1. 4H-SiC [P63mc], gallium-for-silicon substitution paired with the carbon self-interstitial, 4H polytype, charge 0, spin 1/2, on the quasi-cubic site of Si, about Cs symmetry, nucleus: C with 4 Si at 1.88 to 1.91 Å, 2.72 Å from the atom with the most spin, mean of 2 alike: PBEsol on HSE06 geometries isotropic ¹³C hyperfine coupling a 49.1 MHz, axial ¹³C hyperfine coupling b (A∥ = a + 2b) 4.33 MHz, net spin on the atom (in its Voronoi cell) 0.047 electrons